Computed values

With r²SCAN, we obtain for Mg3 Ni2 Pd1 (#123) (remark: metallic, and in good metals electrons carry most of the heat) a K/G of 2.09, a longitudinal sound velocity vL of 5.32 km s⁻¹, a shear sound velocity of 2.88 km s⁻¹, a mean sound velocity vm of 3.21 km s⁻¹, a Debye temperature θD of 393 K and a κph,min of 1.0 W/m·K.